Calculated properties

* hexagonal Ir$_5$B$_4$ [P6$_3$/mmc]: r²SCAN elastic stiffness constant C$_{11}$ 436 GPa, elastic stiffness constant C$_{12}$ 283 GPa, elastic stiffness constant C$_{13}$ 271 GPa, elastic stiffness constant C$_{33}$ 357 GPa, elastic stiffness constant C$_{44}$ 190 GPa
* orthorhombic Hf$_4$GaSi$_3$ [Pmm2]: r²SCAN ρ × λ (worst axis) 26.5 ×10⁻¹⁶ Ω m²
* monoclinic CsKGeSe$_2$S [C2/m]: r2SCAN+rVV10 S-site V$_{zz}$ -14.4 ×10²¹ V/m², asymmetry parameter η of the S EFG tensor 0.53, unsigned quadrupole coupling constant (QCC) of S 24.2 MHz, highest zero-field quadrupole resonance frequency of the S nuclei 12.7 MHz
* monoclinic silver metaborate [C2/m]: r2SCAN shifted to the HSE06 gap RI at 589 nm (close to the ab-plane normal) 1.87, n (λ = 589 nm, E at 9° to a) 1.88, n$_b$(589 nm) 1.90
* MgMn3Ru3P4 [P-6m2]: r²SCAN Mg-site V$_{zz}$ 0.48 ×10²¹ V/m², asymmetry parameter η of the Mg EFG tensor 0.00, unsigned quadrupole coupling constant (QCC) of Mg 2.32 MHz, highest zero-field quadrupole resonance frequency of the Mg nuclei 0.695 MHz, Mn-site V$_{zz}$ -3.78 ×10²¹ V/m², asymmetry parameter η of the Mn EFG tensor 0.72
* hexagonal TiCuAl [P-62m]: r²SCAN ρ × λ (worst axis) 20.5 ×10⁻¹⁶ Ω m²
* orthorhombic Sc$_4$Co$_3$Rh [Pmmm]: r²SCAN formation energy per atom -0.49 eV/atom
* monoclinic Sr$_2$Cu$_2$Au [C2/m]: r²SCAN CIELAB lightness L* 78, redness (a*) 1, CIELAB yellow-blue coordinate b* 4, CIE 1976 a,b chroma 5